Simulation summary

crystal & space group & method & result \\
\hline
Mn$_{2}$FeGe & Ama2 & rVV10 & magnetization M 1.2 μB/atom \\
InScAl$_{2}$O$_{6}$ & R3 & PBEsol & calculated density 5.148 g/cc; mean nearest-neighbour (NN) spacing 1.925 angstrom; a 5.110 angstrom; c-axis lattice parameter 13.25 angstrom; average nearest-neighbor distance around Sc (CN = 6) 2.129 angstrom; average nearest-neighbor distance around Al (CN = 6) 1.931 angstrom \\